First-principles data

reaction AlH2(acac)* → AlH2* + acac* on Al-terminated θ-CuAl2(001), acac: acetylacetonate by RPBE//rev-vdW-DF2 (remark: DFT didn't follow the whole path) → transition-state energy relative to the gas-phase reactant 0.10 eV
reaction RhCp(CO)2* → RhCp(CO)* + CO* on Rh(111) precovered with 1.3 (Cp) per nm², 1.57 nm² cell by optB88-vdW//rev-vdW-DF2 (remark: the same calculation in rev-vdW-DF2 missed its lab check on clean surfaces' barriers) → transition-state energy relative to the gas-phase reactant -3.16 eV
the reaction SiCl3N(C(CH3)(NCH3))(CH3)* → SiCl2N(C(CH3)(NCH3))(CH3)* + Cl* on Si-terminated NiSi2(111) by RPBE//rev-vdW-DF2 (remark: the saddle is mainly another motion than the bond's breaking) → transition-state energy relative to the gas-phase reactant 1.36 eV
bond cleavage in Si2H6* to yield SiH3SiH2* and H* on Ir(111) with an acetylacetonate adlayer of 3.1 ligands nm⁻², 1.61 nm² cell, acac: acetylacetonate by optB88-vdW//rev-vdW-DF2 (remark: the same calculation in rev-vdW-DF2 missed its lab check on clean surfaces' barriers; the layer has a lower arrangement that the search missed; the barrier may be too high, as the path starts above the reactants' lowest state; the layer rearranges into a higher form than its reference, and a lower one may exist; the search may have missed a lower arrangement of the layer; the saddle is mainly another motion than the bond's breaking) → transition-state energy relative to the gas-phase reactant 0.24 eV
*Si2Cl6 → *SiCl2SiCl3 + *Cl on TaSi2(10-12) (Si-terminated) by RPBE//rev-vdW-DF2 → transition-state energy relative to the gas-phase reactant 1.15 eV
dissociation of adsorbed SiH(CH3)3 into adsorbed Si(CH3)3 and H on Si-precovered Ru(0001) (11.8 Si atoms per nm²), 1.02 nm² cell by rev-vdW-DF2 (remark: this method missed its lab check on clean surfaces' barriers; the surface itself rearranges; counts from the reactant's rearranged layer) → transition-state energy relative to the gas-phase reactant -0.23 eV
the reaction Al(CH2CHCH2)I2* → AlI2* + CH2CHCH2* on Al/Co-terminated CoAl(110) by rev-vdW-DF2 (remark: this method missed its lab check; only an estimate, as no saddle converged) → transition-state energy relative to the gas-phase reactant -2.97 eV
*SiClF3 → *SiF3 + *Cl on Mo5Si3(110) (Si-terminated) by RPBE//rev-vdW-DF2 → transition-state energy relative to the gas-phase reactant 0.94 eV
the reaction MoH2Cp2* → MoH2(cyclo[CCHCHCHCH])(Cp)* + H* on Mo(110) precovered with 6.8 O per nm², 1.75 nm² cell by optB88-vdW//rev-vdW-DF2 (remark: the same calculation in rev-vdW-DF2 missed its lab check on clean surfaces' barriers) → transition-state energy relative to the gas-phase reactant -2.39 eV, transition-state energy relative to that on the clean surface, both referenced to the gas phase 1.01 eV
the reaction Si2Cl6* → SiCl2SiCl3* + Cl* on Si-terminated tetragonal MoSi2(112) precovered with 9.7 O per nm², 1.24 nm² cell by r2SCAN+rVV10//rev-vdW-DF2 (remark: the same calculation in rev-vdW-DF2 missed its lab check on clean surfaces' barriers; the layer has a lower arrangement that the search missed; the surface itself rearranges; counts from the reactant's rearranged layer; the search may have missed a lower arrangement of the layer; may include a further rebuilding of the surface; the barrier may be too low, as DFT didn't follow the whole path) → transition-state energy relative to the gas-phase reactant 0.50 eV
reaction Al(N(CH3)2)3* → Al(N(CH3)2)2* + N(CH3)2* on Al/Rh-terminated RhAl(110) precovered with 12.4 F per nm², 1.77 nm² cell by optB88-vdW//rev-vdW-DF2 (remark: the same calculation in rev-vdW-DF2 missed its lab check on clean surfaces' barriers; the layer has a lower arrangement that the search missed; the surface itself rearranges; the layer rearranges into a lower form than its reference; may include a further rebuilding of the surface) → transition-state energy relative to the gas-phase reactant -3.00 eV
the reaction AlH2F* → AlH2* + F* on Al/Ir-terminated IrAl(110) by RPBE//rev-vdW-DF2 (remark: the saddle has no imaginary mode on a rigid slab) → transition-state energy relative to the gas-phase reactant -1.38 eV
reaction Pt(CH3)3(Cp)* → Pt(CH3)3* + (Cp)* on Si-terminated PtSi(011) (axes b < a < c) by RPBE//rev-vdW-DF2 (remark: the path may rise further; only an estimate, as no saddle converged) → transition-state energy relative to the gas-phase reactant 0.83 eV
reaction Zn(Me-amd)(C2H5)* → Zn(Me-amd)* + C2H5* on Cu(111), Me-amd: N,N'-dimethylacetamidinate by RPBE//rev-vdW-DF2 (remark: only an estimate, as no saddle converged; a reactant or product has no intact minimum) → transition-state energy relative to the gas-phase reactant 0.80 eV
reaction Al(CH3CH(CH2)CH3)2(CH3O)* → Al(CH3CH(CH2)CH3)2* + CH3O* on Al-terminated Al3Ta(110) by rev-vdW-DF2 (remark: this method missed its lab check) → transition-state energy relative to the gas-phase reactant -1.53 eV
decomposition of surface-bound SiBr3N(CH3)2 to surface-bound N(CH3)2 and SiBr3 on silicon-terminated C54-TiSi2(111) by RPBE//rev-vdW-DF2 (remark: a lower path, on which other bonds change too, may exist; only an estimate, as no saddle converged; further bonds break past the saddle) → transition-state energy relative to the gas-phase reactant 1.65 eV